First-principles data

Task: estimate the DFT-HSE06 result for Ag substituting for Al in Cr3Si-type triniobium aluminide (1 in every 8 substituted).
Answer: average DOS within approximately ±0.4 eV of the Fermi level 0.931 states/eV per atom

Task: estimate the DFT (LDA) result for Sb substituting for As (4-fold site) in Ca2Cu4GeAs3 [C222] (1 in 9).
Answer: average DOS within approximately ±0.4 eV of the Fermi level 0.276 states/eV per atom

Q: What does revTPSS give for a neutral Ti vacancy (site 4 of 5) in V3Ti5C4 [Cm] (36-atom simulation cell)?
A: The average DOS within approximately ±0.4 eV of the Fermi level is 0.767 states/eV per atom.

Task: estimate the DFT-r2SCAN result for Pd substituting for Pt in Y4PtIn3 [P4/mmm] (1 in 4).
Answer: average DOS within approximately ±0.4 eV of the Fermi level 0.569 states/eV per atom

Task: estimate the MVS result for Ga3In2AlAs2Sb4 [C222].
Answer: average DOS within approximately ±0.4 eV of the Fermi level 0.333 states/eV per atom

Task: estimate the DFT-PBEsol result for a neutral Sn vacancy in Nb4SnC2S [P-6m2] (32-atom cell).
Answer: average DOS within approximately ±0.4 eV of the Fermi level 0.457 states/eV per atom

Q: What does DFT-r2SCAN give for ordered MnAu5Al0.5In0.5 [I4/mmm]?
A: The average DOS within approximately ±0.4 eV of the Fermi level is 0.338 states/eV per atom, the spin polarization near the Fermi level is -14.18 % and the highest spin magnetic moment among all atomic sites is 4.359 μB.

Task: estimate the SOGGA result for Ru substituting for Hf (12-fold site) in Hf5Te4 [I4/m] (1 in every 15 substituted).
Answer: average DOS within approximately ±0.4 eV of the Fermi level 0.589 states/eV per atom

Task: estimate the mBEEF result for Br substituting for Se (6-fold site) in As8Se3 [R-3m] (1 in every 12 substituted).
Answer: average DOS within approximately ±0.4 eV of the Fermi level 0.190 states/eV per atom

Q: What does DFT-PBEsol give for a neutral Ru vacancy (site 3 of 3) in Ru3Ta [C2/m] (32-atom simulation cell)?
A: The average DOS within approximately ±0.4 eV of the Fermi level is 1.065 states/eV per atom.

Task: estimate the DFT-HSE06 result for Mg substituting for La in CuLaO3 [R-3c] (25% Mg substitution).
Answer: average DOS within approximately ±0.4 eV of the Fermi level 0.182 states/eV per atom

Task: estimate the DFT-HSE06 result for a neutral Ba self-interstitial in PdYBa2O6 [Fm-3m] (40-atom simulation cell).
Answer: average DOS within approximately ±0.4 eV of the Fermi level 0.550 states/eV per atom

Task: estimate the DFT-r2SCAN result for Cl substituting for Te (4-fold site) in Pt4AgTe8 [I-4m2] (1 in 16).
Answer: average DOS within approximately ±0.4 eV of the Fermi level 0.357 states/eV per atom

Task: estimate the MS-PBEl result for titanium disilicide [C2/c].
Answer: average DOS within approximately ±0.4 eV of the Fermi level 0.270 states/eV per atom

Task: estimate the DFT-r2SCAN result for Zr substituting for vanadium in MoVNb2 [F-43m] (1 in every 8 substituted).
Answer: average DOS within approximately ±0.4 eV of the Fermi level 1.186 states/eV per atom

Task: estimate the DFT-r2SCAN result for a neutral As self-interstitial in RhSrAs [P63/mmc] (24-atom simulation cell).
Answer: average DOS within approximately ±0.4 eV of the Fermi level 0.582 states/eV per atom

Q: What does DFT-HSE06 give for Sn substituting for Ga (site 2 of 3) in Ga4PtRh3Sr2 [P-4m2] (1 in every 16 substituted)?
A: The average DOS within approximately ±0.4 eV of the Fermi level is 0.316 states/eV per atom.

Task: estimate the r²SCAN+D3(BJ) result for AlZr2N [C2/m].
Answer: average DOS within approximately ±0.4 eV of the Fermi level 0.353 states/eV per atom

Task: estimate the DFT-PBEsol result for S substituting for P in Ti4P3 [I-43d] (1 in every 12 substituted).
Answer: average DOS within approximately ±0.4 eV of the Fermi level 0.715 states/eV per atom

Q: What does r²SCAN+D3(BJ)-ATM give for La4BiAs2Te [P2/m]?
A: The average DOS within approximately ±0.4 eV of the Fermi level is 0.322 states/eV per atom.

Q: What does HISS give for Ni12Co3Fe [Amm2] (remark: doubtful: the run may have ended in a false, metastable or unconverged electronic or spin state)?
A: The average DOS within approximately ±0.4 eV of the Fermi level is 0.216 states/eV per atom and the spin polarization near the Fermi level is -11.55 %.

Task: estimate the r²SCAN+rVV10 result for Ti3Ru2Fe [P4/mmm] (remark: doubtful: the average over energy may be far from the value at the Fermi level itself, and can even change the other way).
Answer: average DOS within approximately ±0.4 eV of the Fermi level 0.315 states/eV per atom

Task: estimate the MS1 result for BiAu4Ba [F-43m].
Answer: average DOS within approximately ±0.4 eV of the Fermi level 0.322 states/eV per atom

Task: estimate the DFT-r2SCAN result for Mn4HfAs2 [P42/mnm].
Answer: average DOS within approximately ±0.4 eV of the Fermi level 0.694 states/eV per atom, spin polarization near the Fermi level -5.66 % and highest spin magnetic moment among all atomic sites 1.634 μB